DFT results

Calculations on C12H16CdN2S8 (C2/m, No. 12) with HSE06+D3(BJ) (remark: doubtful) yield a direction-averaged hole mass m_h (harmonic mean) of 2.713 m₀.
Calculations on SrHOF (P63mc, No. 186) (+4.5% shear strain between [1-100] and [11-20]) with r2SCAN (remark: doubtful: two programs disagree under PBEsol) yield a direction-averaged hole mass m_h (harmonic mean) of 5.116 m₀.
With PBEsol, we obtain for Cd4Mg4S7Se (P3m1, No. 156) a direction-averaged hole mass m_h (harmonic mean) of 0.565 m₀.
Calculations on Sc2Ge2S7 (C2/m, No. 12) with PBEsol yield a direction-averaged hole mass m_h (harmonic mean) of 0.454 m₀.
With r2SCAN, we obtain for Y2ZnSiN4 (I-42m, No. 121) a direction-averaged hole mass m_h (harmonic mean) of 1.461 m₀.
Calculations on HfCaSiO5 (C2/c, No. 15) with TASK (remark: doubtful) yield a direction-averaged hole mass m_h (harmonic mean) of 1.243 m₀.
With vdW-DF, we obtain for Zn3SSeTe (Imm2) a direction-averaged hole mass m_h (harmonic mean) of 0.274 m₀.
Calculations on BAl2N2As (P3m1, No. 156) with r2SCAN yield a direction-averaged hole mass m_h (harmonic mean) of 0.313 m₀ and a median of the optical transition energies of 7.183 eV.
Calculations on beryllium selenide (P63/mmc, No. 194) (at 4 GPa) with LDA yield a direction-averaged hole mass m_h (harmonic mean) of 0.397 m₀.
Calculations on C8H10INO (P-1, No. 2) with LDA (remark: doubtful) yield a direction-averaged hole mass m_h (harmonic mean) of 4.230 m₀.
Calculations on beta-trigermanium tetranitride (+1.2% shear strain between [1-100] and [11-20]) with HSE06 (remark: doubtful: two programs disagree under PBEsol) yield a direction-averaged hole mass m_h (harmonic mean) of 6.339 m₀.
With r2SCAN+SOC, we obtain for CsGeN (P4/nmm, No. 129) a direction-averaged hole mass m_h (harmonic mean) of 2.296 m₀.
With LDA, we obtain for Zn4AtI7 (Cm) (remark: doubtful) a direction-averaged hole mass m_h (harmonic mean) of 0.645 m₀.
With rev-vdW-DF2, we obtain for copper(I) orthovanadate (P-3m1, No. 164) (remark: doubtful) a direction-averaged hole mass m_h (harmonic mean) of 3.557 m₀.
With MS-PBEl, we obtain for Li3BrI2 (Imm2, No. 44) (remark: doubtful) a direction-averaged hole mass m_h (harmonic mean) of 1.350 m₀.
With r2SCAN+rVV10, we obtain for CaLiBN2 (I-4m2, No. 119) (remark: doubtful) a direction-averaged hole mass m_h (harmonic mean) of 3.334 m₀.
With PBEsol, we obtain for LiCdInSe3 (Cm) a direction-averaged hole mass m_h (harmonic mean) of 0.364 m₀, a G_Hill of 13.54 GPa, a Young's modulus E in the Hill approximation of 36.22 GPa, a Poisson's ratio ν_H in the Hill approximation of 0.337 and a longitudinal wave velocity of the polycrystalline aggregate of 3.348 km s⁻¹.
With HISS, we obtain for VSr2O3 (C2/m, No. 12) (remark: doubtful) a direction-averaged hole mass m_h (harmonic mean) of 3.176 m₀.
With PBEsol, we obtain for AlCuMgTe3 (Cm, No. 8) (remark: doubtful) a direction-averaged hole mass m_h (harmonic mean) of 0.292 m₀.
With LDA, we obtain for C4H7BrINTe2 (Cc, No. 9) a direction-averaged hole mass m_h (harmonic mean) of 2.283 m₀.
Calculations on MoWS2Se2 (P-6m2, No. 187) with LDA yield a direction-averaged hole mass m_h (harmonic mean) of 0.760 m₀.
Calculations on Ga2ZnGeO6 (R3, No. 146) with HSE06 (remark: doubtful) yield a direction-averaged hole mass m_h (harmonic mean) of 2.433 m₀.
With r2SCAN-L, we obtain for Al4GaB3N8 (P3m1, No. 156) a direction-averaged hole mass m_h (harmonic mean) of 0.550 m₀.
With r2SCAN, we obtain for BaSr3Zr4O12 (P-42m) (+1% biaxial strain in the (001) plane, other dimensions held) (remark: doubtful) a direction-averaged hole mass m_h (harmonic mean) of 2.667 m₀.